Simulation summary

## bare Cu(111), bis(ethylcyclopentadienyl)ruthenium adsorbed on a full inhibitor layer of octylphosphonic acid (bound by OctPO3H2 → PC8H18O3* + ½ H2; 5.4 per nm²), 1.48 nm² cell
r²SCAN+rVV10 results
shortest distance from the molecule's H to an inhibitor's H: 2.27 Å
height of the precursor's Ru above the undisturbed layer's top heavy atom: 3.3 Å
net Bader charge of the adsorbed molecule: 0.01 e

## clean Ru(0001), dimethylbis(methylcyclopentadienyl)hafnium adsorbed on a full inhibitor layer of butanethiol (bound by BuSH → C4H9S* + ½ H2; 5.7 per nm²), less one molecule per cell,, 1.57 nm² cell
r²SCAN+rVV10 results
shortest distance from the molecule's H to an inhibitor's H: 2.07 Å
height of the precursor's Hf above the undisturbed layer's top heavy atom: 2.6 Å
net Bader charge of the adsorbed molecule: 0.01 e

## clean W(110), bis(ethylbenzene)molybdenum adsorbed on a full inhibitor layer of butanethiol (bound by BuSH → C4H9S* + ½ H2; 6.1 per nm²), less one molecule per cell,, 1.48 nm² cell
r²SCAN+rVV10 results
remark: the reference layer relaxed to a lower form
shortest distance from the molecule's H to an inhibitor's H: 2.10 Å
height of the precursor's Mo above the undisturbed layer's top heavy atom: 2.7 Å
net Bader charge of the adsorbed molecule: 0.01 e